First-principles data

Task: estimate the PBEsol result for NaMnO2 (space group P-1).
Answer: a-axis length 2.831 Å, lattice parameter b 3.177 Å and unit cell dimension c 5.512 Å

Task: estimate the LDA result for the (110) face of platinum nickel silicide PtNiSi2 (space group P4mm) (6.9 Å film) (remark: doubtful).
Answer: work function 5.19 eV

Task: estimate the PBE result for the (111) surface of PdRu3 (space group Pm-3m) (4.4 Å film).
Answer: work function 5.13 eV

Q: What does LDA give for a two-dimensional structure of iron chloride FeCl2 (space group R-3m) (2 layers)?
A: The work function is 5.35 eV.

Q: What does r2SCAN give for a (100)-oriented film of hafnium oxide HfO2 (about 8 Å thick, with Se for the outermost O)?
A: The E_vac − E_VBM is 5.97 eV.

Task: estimate the PBEsol result for the (010) surface of Ti2Nb3CN4 (space group Immm) (8.6 Å film).
Answer: surface energy per unit area 1.54 J m⁻²

Task: estimate the PBEsol result for the tetragonal AgGaS2 (110) surface (6.0 Å film).
Answer: mean NN distance 2.279 Å, extent of the slab's atomic coordinates along the surface normal 4.776 Å and minimum interatomic distance 2.169 Å

Q: What does PBE+D3(BJ) give for the point defect Cu_i^{0} in ordered W0.5Mo0.5Se2 (space group P-6m2) (under +3% of biaxial strain in the (0001) plane, 24-atom cell)?
A: The maximum host-atom displacement is 0.204 Å.

Q: What does r2SCAN+D3(BJ) give for the point defect N_O (site 6 of 6) in MgSnGeO5 (space group Amm2) (1 in 30)?
A: The total magnetic moment per cell is 1 μ_B and the largest local magnetic moment (spin contribution) is 0.670 μ_B.

Task: estimate the LDA result for TiSiN2O (space group P21).
Answer: calculated largest gap near EF 2.479 eV and calculated energy of the lowest unoccupied state relative to the highest occupied state 2.479 eV

Q: What does PBE+U give for the lead hafnium titanium oxide Pb3Hf2TiO9 (space group P3m1)?
A: The cell volume per atom is 14.1 Å³/atom.

Task: estimate the PBE result for the point defect Al_Mo^{0} in A15 Mo3Al (space group Pm-3n) (32-atom cell, Mo-rich) (remark: doubtful: it includes the strain energy of another functional's geometry).
Answer: defect formation energy 1.80 eV

Task: estimate the r2SCAN+rVV10 result for ordered Sn0.5Ge0.5S (space group Pmc21).
Answer: hole eff. mass (directional harmonic avg.) 0.599 m0

Task: estimate the PBEsol+D3 result for the (100) surface of In2SeS (space group Pmn21) (6.0 Å film) (remark: doubtful: it includes the strain energy of another functional's geometry).
Answer: surface energy per unit area 0.84 J m⁻²

Q: What does HSE06@PBE give for the In2AlP2As (11-20) surface (space group P3m1) (6.2 Å film)?
A: The conduction band minimum below the vacuum level is 4.45 eV.

Task: estimate the rVV10 result for a two-dimensional structure of PbSnSe2Te (space group R3m) (2 layers).
Answer: energy of cleavage 0.54 J m⁻²

Task: estimate the PBE+D3(BJ) result for HgZnSSe (space group R3m).
Answer: calculated energy of the lowest unoccupied state relative to the highest occupied state 0.000 eV

Q: What does SevenNet-l3i5+D3(BJ) (machine-learned potential) give for HfZrSSe3 (space group Pm)?
A: The cell volume per atom is 24.0 Å³/atom.

Task: estimate the LDA result for the point defect Vac_Ga^{0} (site 1 of 2) in ordered Al0.5Ga0.5N (space group P3m1) (32-atom cell) (remark: doubtful: the moment doesn't fit the electron count, so bands are partly filled on this k-mesh).
Answer: total magnetic moment per cell 2.772 μ_B and largest local magnetic moment (spin contribution) 0.677 μ_B

Task: estimate the r2SCAN result for the point defect C_N in hafnium aluminum nitride HfAlN (space group Pmn21) (12.5% C).
Answer: electronic DOS in a window of about ±0.4 eV centered on the Fermi energy 0.166 states/eV per atom

Task: estimate the PBE result for Li4PtPdGa2 intermetallic (space group R3m).
Answer: a-axis length 4.299 Å and unit cell dimension c 21.08 Å

Q: What does PBE give for the NaCl-type NaBr (110) surface (10.6 Å film)?
A: The E_vac − E_VBM is 5.94 eV.

Task: estimate the PBEsol result for a neutral Si vacancy (next to 1 C) in Si3C (space group R-3m) (32-atom cell).
Answer: electronic DOS in a window of about ±0.4 eV centered on the Fermi energy 0.212 states/eV per atom

Q: What does PBE0@PBE give for a two-dimensional structure of YOI (space group P4/nmm) (2 layers)?
A: The calculated smallest valence-to-conduction band gap at the same k-point is 5.618 eV.

Q: What does PET-OMAD-S (machine-learned potential) give for Mo6IrCu (space group P4/mmm) (remark: doubtful: it relaxed to a cell whose proportions differ from the given one's by over 8%)?
A: The C44 is 129.5 GPa and the νH is 0.355.

Task: estimate the PBEsol result for the hcp Y (10-10) surface (15.6 Å film).
Answer: surface energy per unit area 1.07 J m⁻²

Q: What does r2SCAN give for the point defect B_i^{0} in wurtzite BN (48-atom cell)?
A: The total magnetic moment per cell is 1 μ_B.

Q: What does revPBE give for the (110) surface of rock-salt PbSe (space group Fm-3m) (8.6 Å film) (remark: doubtful: it includes the strain energy of another functional's geometry)?
A: The surface energy per unit area is 0.24 J m⁻².

Q: What does PBEsol give for the point defect Vac_Mg^{0} in magnesium platinum silicide Mg2PtSi (space group P63/mmc) (32-atom cell, from the pure elements) (remark: doubtful: it includes the strain energy of another functional's geometry)?
A: The defect formation energy is -0.80 eV.

Task: estimate the PBE result for the point defect Vac_N^{0} (site 1 of 4) in hafnium titanium nitride Hf2TiN3 (space group P-3m1) (48-atom cell).
Answer: electronic DOS in a window of about ±0.4 eV centered on the Fermi energy 0.350 states/eV per atom

Q: What does r2SCAN+rVV10 give for the point defect Li_i^{0} in corundum-type Ga2O3 (40-atom cell, O-rich) (remark: doubtful: it includes the strain energy of another functional's geometry)?
A: The defect formation energy is 1.16 eV.

Task: estimate the PBE result for In8TeSeS6 (space group Cm).
Answer: me* 0.44 m0